Simulation summary

4H-SiC(11-20) with an adlayer of H, neutral S atom on C's site, 1.07 nm² cell | RPBE//r²SCAN+rVV10 (remark: r2SCAN+rVV10 missed its lab check; the dopant has lost some of that site's bonds) | segregation energy from the fifth atomic layer to the surface layer, negative if favorable: -1.81 eV | segregation energy from the fifth atomic layer to the top atomic layer, with that site's H gone to the gas as ½ H2 (negative if favourable): -2.60 eV
clean InP(111)A-2×2, neutral Ga atom on In's site, 1.80 nm² cell | HSE06-D3(BJ)//r²SCAN+rVV10 (remark: r2SCAN+rVV10 missed its lab check) | surface segregation energy from the fifth atomic layer (negative if favorable): 0.05 eV | ΔE_seg from the 5th to the 3rd atomic layer (negative favours segregation): -0.03 eV